First-principles data

1. OH on Mo(110) in the presence of preadsorbed Cp (2.3 × 10¹⁴ cm⁻²), 1.75 nm² cell: rev-vdW-DF2 q_Bader(ads) -0.66 e, change in work function due to adsorption -0.05 eV, highest harmonic wavenumber of the adsorbate 3597 1/cm
2. adsorbed CH3C(CH2)C(CH3)CH2O on Ru(10-15): rev-vdW-DF2 q_Bader(ads) -0.66 e, ΔΦ upon adsorption (1 adsorbate per 1.35 nm²) -0.40 eV, highest harmonic wavenumber of the adsorbate 3065 1/cm
3. ZrCl4 adsorbed on α-cristobalite SiO2(101) with 4.9 F per nm², coverage 0.61 per nm², intact: r2SCAN+rVV10 total Bader charge summed over the adsorbate atoms, net of nuclear charge 0.02 e, ΔE_vac on adsorption 0.24 eV
4. thiophene adsorbed on hydroxylated α-Al2O3(0001), with 15.3 bridging OH per nm², coverage 0.73 per nm², intact: r2SCAN+rVV10 total Bader charge summed over the adsorbate atoms, net of nuclear charge 0.03 e, ΔE_vac on adsorption -0.02 eV